We ran r²SCAN on orthorhombic Ni₈GaAs₂ (space group Immm, #71) and found that its Ni 3d orbital occupancy per atom is 8.9, its occupied Ni 3d band centre relative to EF is -2.05 eV, its Ga 4s orbital occupancy per atom is 1.3, its occupied Ga 4s band centre relative to EF is -7.96 eV, its Ga 4p orbital occupancy per atom is 2.6 and its occupied Ga 4p band centre relative to EF is -4.23 eV.
When La6Ir3P (space group P21/m) is calculated with r²SCAN, the P 3p orbital occupancy per atom is 3.9 and the occupied P 3p band centre relative to EF is -2.51 eV.
We ran r²SCAN on tetragonal La₂Ir₄AuSb₃ (space group P4̄m2, #115) and found that its Au 5d orbital occupancy per atom is 9.6, its occupied Au 5d band centre relative to EF is -4.87 eV, its Sb 5s orbital occupancy per atom is 1.5, its occupied Sb 5s band centre relative to EF is -10.63 eV, its Sb 5p orbital occupancy per atom is 3.3 and its occupied Sb 5p band centre relative to EF is -4.45 eV.
When AlPSe2S2 (space group P1) is calculated with r²SCAN+rVV10, the Al 3p orbital occupancy per atom is 1.7, the P 3p orbital occupancy per atom is 2.9, the Se 4p orbital occupancy per atom is 4.4, the normalized first moment of the occupied Se 4p projected density of states about the VBM is -2.16 eV, the S 3p orbital occupancy per atom is 4.5 and the normalized first moment of the occupied S 3p projected density of states about the VBM is -2.74 eV.
We ran r²SCAN+U on NaLiFe2Si4O12 (space group C2) and found that its Fe 3d orbital occupancy per atom is 5.6, its normalized first moment of the occupied Fe 3d projected density of states about the VBM is -5.57 eV, its Si 3p orbital occupancy per atom is 0.9, its normalized first moment of the occupied Si 3p projected density of states about the VBM is -4.70 eV, its O 2p orbital occupancy per atom is 5.2 and its normalized first moment of the occupied O 2p projected density of states about the VBM is -2.87 eV.
We ran r²SCAN on triclinic La₆Pt₅Cu (space group P1̄, #2) and found that its La 5d orbital occupancy per atom is 2.2, its occupied La 5d band centre relative to EF is -2.68 eV, its La 4f orbital occupancy per atom is 0.2, its occupied La 4f band centre relative to EF is -2.51 eV, its Pt 5d orbital occupancy per atom is 8.9 and its occupied Pt 5d band centre relative to EF is -3.41 eV.
When orthorhombic Mn₃NiIr₄ (space group Pmmm, #47) is calculated with r²SCAN, the Mn 3d orbital occupancy per atom is 5.6, the occupied Mn 3d band centre relative to EF is -3.03 eV, the Ni 3d orbital occupancy per atom is 8.7, the occupied Ni 3d band centre relative to EF is -2.06 eV, the Ir 5d orbital occupancy per atom is 8.0 and the occupied Ir 5d band centre relative to EF is -3.41 eV.
When orthorhombic YAg₂F₆ (space group Immm, #71) is calculated with r²SCAN, the Ag 4d orbital occupancy per atom is 9.6, the occupied Ag 4d band centre relative to EF is -1.54 eV, the Y 4d orbital occupancy per atom is 0.9, the occupied Y 4d band centre relative to EF is -4.51 eV, the F 2p orbital occupancy per atom is 5.6 and the occupied F 2p band centre relative to EF is -3.72 eV.
When tetragonal Co₃Ni₁₂Rh (space group P4/mmm, #123) is calculated with r²SCAN, the Co 3d orbital occupancy per atom is 7.7, the occupied Co 3d band centre relative to EF is -3.10 eV, the Ni 3d orbital occupancy per atom is 8.8, the occupied Ni 3d band centre relative to EF is -2.46 eV, the Rh 4d orbital occupancy per atom is 8.4 and the occupied Rh 4d band centre relative to EF is -3.09 eV.
We ran r²SCAN on tetragonal Ca₂Pt₄AgSn₃ (space group P4̄m2, #115) and found that its Pt 5d orbital occupancy per atom is 9.2, its occupied Pt 5d band centre relative to EF is -3.43 eV, its Ag 4d orbital occupancy per atom is 9.8, its occupied Ag 4d band centre relative to EF is -4.93 eV, its Sn 5s orbital occupancy per atom is 1.5 and its occupied Sn 5s band centre relative to EF is -8.01 eV.
When monoclinic Na₂ZnO₂ (space group P2₁/c, #14) is calculated with r²SCAN, the Zn 3d orbital occupancy per atom is 9.9, the normalized first moment of the occupied Zn 3d projected density of states about the VBM is -4.71 eV, the O 2p orbital occupancy per atom is 5.4 and the normalized first moment of the occupied O 2p projected density of states about the VBM is -1.70 eV.
We ran r²SCAN on trigonal TlTaTeO₆ (space group P312, #149) and found that its Tl 6s orbital occupancy per atom is 1.9, its normalized first moment of the occupied Tl 6s projected density of states about the VBM is -2.27 eV, its Tl 6p orbital occupancy per atom is 0.4, its normalized first moment of the occupied Tl 6p projected density of states about the VBM is -3.13 eV, its Ta 5d orbital occupancy per atom is 2.3 and its normalized first moment of the occupied Ta 5d projected density of states about the VBM is -4.34 eV.
When monoclinic Na₂TiV₂S₆ (space group C2/m, #12) is calculated with r²SCAN, the Ti 3d orbital occupancy per atom is 2.6, the V 3d orbital occupancy per atom is 3.7, the occupied V 3d band centre relative to EF is -2.08 eV, the S 3p orbital occupancy per atom is 4.8 and the occupied S 3p band centre relative to EF is -3.28 eV.
We ran r²SCAN+rVV10 on orthorhombic Fr₂NaAlSb₂ (space group Ibam, #72) and found that its Al 3p orbital occupancy per atom is 2.0, its Sb 5s orbital occupancy per atom is 1.6, its normalized first moment of the occupied Sb 5s projected density of states about the VBM is -8.26 eV, its Sb 5p orbital occupancy per atom is 4.3 and its normalized first moment of the occupied Sb 5p projected density of states about the VBM is -1.31 eV.
When C10H10N4O4S2 (space group P21/c) is calculated with r²SCAN+rVV10, the C 2p orbital occupancy per atom is 2.5, the normalized first moment of the occupied C 2p projected density of states about the VBM is -5.88 eV, the H 1s orbital occupancy per atom is 0.6, the normalized first moment of the occupied H 1s projected density of states about the VBM is -7.84 eV, the O 2p orbital occupancy per atom is 4.7 and the normalized first moment of the occupied O 2p projected density of states about the VBM is -3.35 eV.
We ran r²SCAN+rVV10 on orthorhombic TlCuNpTe₃ (space group Cmcm, #63) and found that its Np 5f orbital occupancy per atom is 4.0, its normalized first moment of the occupied Np 5f projected density of states about the VBM is -0.99 eV, its Te 5s orbital occupancy per atom is 1.7, its normalized first moment of the occupied Te 5s projected density of states about the VBM is -10.63 eV, its Te 5p orbital occupancy per atom is 4.4 and its normalized first moment of the occupied Te 5p projected density of states about the VBM is -2.15 eV.
We ran r²SCAN on La3YAl4 (space group P4/mmm) and found that its La 5d orbital occupancy per atom is 2.3, its occupied La 5d band centre relative to EF is -1.91 eV, its La 4f orbital occupancy per atom is 0.2, its occupied La 4f band centre relative to EF is -1.05 eV, its Y 4d orbital occupancy per atom is 2.2 and its occupied Y 4d band centre relative to EF is -2.08 eV.
When triclinic (H₃O)K₂UO₂(C₂O₄)₂(HSeO₃)·H₂O (space group P1̄, #2) is calculated with r²SCAN+U, the H 1s orbital occupancy per atom is 0.4, the normalized first moment of the occupied H 1s projected density of states about the VBM is -7.46 eV, the C 2p orbital occupancy per atom is 1.9, the normalized first moment of the occupied C 2p projected density of states about the VBM is -6.17 eV, the O 2p orbital occupancy per atom is 4.7 and the normalized first moment of the occupied O 2p projected density of states about the VBM is -3.09 eV.
When monoclinic RbCl₄F (space group C2/c, #15) is calculated with r²SCAN+rVV10, the Rb 4p orbital occupancy per atom is 6.0, the normalized first moment of the occupied Rb 4p projected density of states about the VBM is -8.42 eV, the Cl 3p orbital occupancy per atom is 4.9, the normalized first moment of the occupied Cl 3p projected density of states about the VBM is -2.15 eV, the F 2p orbital occupancy per atom is 5.6 and the normalized first moment of the occupied F 2p projected density of states about the VBM is -1.78 eV.
We ran r²SCAN+U on cubic TlHg₂UCl₆ (space group Fm3̄m, #225) and found that its Tl 6s orbital occupancy per atom is 1.9, its normalized first moment of the occupied Tl 6s projected density of states about the VBM is -3.79 eV, its Tl 6p orbital occupancy per atom is 0.7, its Hg 5d orbital occupancy per atom is 10, its normalized first moment of the occupied Hg 5d projected density of states about the VBM is -3.58 eV and its U 6d orbital occupancy per atom is 2.5.
We ran r²SCAN on tetragonal ZnIn₉Bi₂ (space group P4/mmm, #123) and found that its Zn 3d orbital occupancy per atom is 10, its occupied Zn 3d band centre relative to EF is -7.47 eV, its In 5s orbital occupancy per atom is 1.3, its occupied In 5s band centre relative to EF is -4.72 eV, its In 5p orbital occupancy per atom is 1.8 and its occupied In 5p band centre relative to EF is -3.52 eV.
When orthorhombic LaY₂Pt (space group Cmcm, #63) is calculated with r²SCAN, the Pt 5d orbital occupancy per atom is 8.9 and the occupied Pt 5d band centre relative to EF is -3.69 eV.
We ran r²SCAN+rVV10 on C15H12Cl2N2 (space group P-1) and found that its C 2p orbital occupancy per atom is 2.7, its normalized first moment of the occupied C 2p projected density of states about the VBM is -5.34 eV, its H 1s orbital occupancy per atom is 0.7, its normalized first moment of the occupied H 1s projected density of states about the VBM is -6.01 eV, its N 2p orbital occupancy per atom is 3.4 and its normalized first moment of the occupied N 2p projected density of states about the VBM is -4.38 eV.
When tetragonal IrPt₄Cu₃ (space group I4/mmm, #139) is calculated with r²SCAN, the Ir 5d orbital occupancy per atom is 8.0, the occupied Ir 5d band centre relative to EF is -3.11 eV, the Pt 5d orbital occupancy per atom is 9.0, the occupied Pt 5d band centre relative to EF is -3.51 eV, the Cu 3d orbital occupancy per atom is 9.7 and the occupied Cu 3d band centre relative to EF is -2.41 eV.